Hf at the Mo(110)/TiN(111) coincidence interface with N-terminated TiN, substituting on the most compressed Mo site, one solute atom per 0.98 nm², matched at 14:13 surface cells, rotated by 0.8°, TiN strained by 0.2% and -2.7% by r2SCAN meta-GGA (remark: not checked against measurements; an idealized interface, with no sites tried inside the TiN) -> solute segregation energy, referenced to a substitutional site in bulk Mo (negative values favour segregation) -1.28 eV
Ar at the Σ19 (116)[1-10] symmetric tilt grain boundary in bcc Mo, one impurity atom per 0.61 nm² by GGA-PBEsol (remark: the same calculation in r2SCAN missed its lab check) -> solute binding energy at the most stable site relative to a substitutional site in bulk Mo, negative if bound -2.44 eV